Calculated properties

formula, symmetry, method, result
Ba2O6OsRb, P21/c, r²SCAN, mean net atomic charge of Rb from Bader analysis 0.84 e; mean net atomic charge of Ba from Bader analysis 1.62 e; mean net atomic charge of Os from Bader analysis 2.77 e; mean net atomic charge of O from Bader analysis -1.14 e
C14H17N3O4, P-1, r2SCAN+rVV10, mean net atomic charge of C from Bader analysis 0.46 e; mean net atomic charge of H from Bader analysis 0.14 e; mean net atomic charge of O from Bader analysis -1.21 e; mean net atomic charge of N from Bader analysis -1.34 e
MnPd2Pt9, P4/mmm, r²SCAN, mean net atomic charge of Mn from Bader analysis 1.14 e; mean net atomic charge of Pd from Bader analysis 0.18 e; mean net atomic charge of Pt from Bader analysis -0.17 e
Au8Al2Bi, C2/m, r²SCAN, mean net atomic charge of Au from Bader analysis -0.58 e; mean net atomic charge of Al from Bader analysis 2.00 e; mean net atomic charge of Bi from Bader analysis 0.62 e
Bi2F8Fe, C2/m, r2SCAN+U+rVV10, mean net atomic charge of Bi from Bader analysis 2.29 e; mean net atomic charge of Fe from Bader analysis 1.64 e; mean net atomic charge of F from Bader analysis -0.78 e
TlPSeS2, Immm, r2SCAN+rVV10, mean net atomic charge of Tl from Bader analysis 0.67 e; mean net atomic charge of P from Bader analysis 1.37 e; mean net atomic charge of Se from Bader analysis -0.25 e; mean net atomic charge of S from Bader analysis -0.89 e
AgBiTeSe, P63mc, r2SCAN+rVV10, mean net atomic charge of Ag from Bader analysis 0.22 e; mean net atomic charge of Bi from Bader analysis 1.01 e; mean net atomic charge of Te from Bader analysis -0.51 e; mean net atomic charge of Se from Bader analysis -0.72 e
AuFe4Ti5, P4/mmm, r²SCAN, mean net atomic charge of Ti from Bader analysis 1.24 e; mean net atomic charge of Fe from Bader analysis -1.23 e; mean net atomic charge of Au from Bader analysis -1.27 e
A-site-ordered perovskite Cu3Fe4O12Tm, Im-3, r2SCAN+U, mean net atomic charge of Tm from Bader analysis 2.25 e; mean net atomic charge of Cu from Bader analysis 1.27 e; mean net atomic charge of Fe from Bader analysis 1.93 e; mean net atomic charge of O from Bader analysis -1.15 e
Mn2Se4Zr, P4122, r²SCAN, mean net atomic charge of Mn from Bader analysis 1.18 e; mean net atomic charge of Zr from Bader analysis 2.09 e; mean net atomic charge of Se from Bader analysis -1.11 e
BaCuSnP, P4/nmm, r2SCAN+rVV10, mean net atomic charge of Ba from Bader analysis 1.26 e; mean net atomic charge of Cu from Bader analysis 0.22 e; mean net atomic charge of Sn from Bader analysis -0.39 e; mean net atomic charge of P from Bader analysis -1.10 e
CsK2AgBr4, Cmcm, r2SCAN+rVV10, mean net atomic charge of Cs from Bader analysis 0.85 e; mean net atomic charge of K from Bader analysis 0.84 e; mean net atomic charge of Ag from Bader analysis 0.43 e; mean net atomic charge of Br from Bader analysis -0.74 e
Ga2IrSc, Cmcm, r²SCAN, mean net atomic charge of Sc from Bader analysis 1.64 e; mean net atomic charge of Ir from Bader analysis -1.76 e; mean net atomic charge of Ga from Bader analysis 0.06 e
Al4As2BaO12, I4/m, r²SCAN, mean net atomic charge of Ba from Bader analysis 1.68 e; mean net atomic charge of Al from Bader analysis 2.59 e; mean net atomic charge of As from Bader analysis 2.90 e; mean net atomic charge of O from Bader analysis -1.49 e
Ag2Cl6K3, I4/mmm, r2SCAN+rVV10, mean net atomic charge of K from Bader analysis 0.88 e; mean net atomic charge of Ag from Bader analysis 0.71 e; mean net atomic charge of Cl from Bader analysis -0.68 e
FeLa4Mg3, P4/mmm, r²SCAN, mean net atomic charge of La from Bader analysis 0.73 e; mean net atomic charge of Mg from Bader analysis -0.53 e; mean net atomic charge of Fe from Bader analysis -1.35 e
GePtZn, P4/nmm, r²SCAN, mean net atomic charge of Pt from Bader analysis -0.94 e; mean net atomic charge of Zn from Bader analysis 0.38 e; mean net atomic charge of Ge from Bader analysis 0.57 e
InTe3V, P21/m, r2SCAN+rVV10, mean net atomic charge of In from Bader analysis 0.80 e; mean net atomic charge of V from Bader analysis 1.15 e; mean net atomic charge of Te from Bader analysis -0.65 e
AuCl8Hg2Rb, P-1, r2SCAN+rVV10, mean net atomic charge of Rb from Bader analysis 0.88 e; mean net atomic charge of Hg from Bader analysis 0.88 e; mean net atomic charge of Au from Bader analysis 0.87 e; mean net atomic charge of Cl from Bader analysis -0.44 e
ScZrPt2Zn2, P-3m1, r²SCAN, mean net atomic charge of Sc from Bader analysis 1.61 e; mean net atomic charge of Zr from Bader analysis 1.70 e; mean net atomic charge of Pt from Bader analysis -1.70 e; mean net atomic charge of Zn from Bader analysis 0.04 e
AuCu4Ga3Y2, P-4m2, r²SCAN, mean net atomic charge of Y from Bader analysis 1.77 e; mean net atomic charge of Cu from Bader analysis -0.47 e; mean net atomic charge of Au from Bader analysis -0.99 e; mean net atomic charge of Ga from Bader analysis -0.22 e
N3NbTi2, Immm, r²SCAN, mean net atomic charge of Ti from Bader analysis 1.82 e; mean net atomic charge of Nb from Bader analysis 1.86 e; mean net atomic charge of N from Bader analysis -1.83 e
Al4PdRh, C2/m, r²SCAN, mean net atomic charge of Rh from Bader analysis -3.05 e; mean net atomic charge of Pd from Bader analysis -2.35 e; mean net atomic charge of Al from Bader analysis 1.35 e
Ag6O6Sb, P-31c, r²SCAN, mean net atomic charge of Ag from Bader analysis 0.62 e; mean net atomic charge of Sb from Bader analysis 3.00 e; mean net atomic charge of O from Bader analysis -1.12 e